Calculated properties

At the r²SCAN with semicore states level, an O atom (bonded to 1 In and 3 Zn at 1.98 to 2.15 Å) in glassy InGaZnO4 (pristine, quenched model 8) (remark: such values missed their lab check; a learned potential made the glass) shows a ¹⁷O quadrupole coupling C_Q (eQV_zz/h) of -2.46 MHz.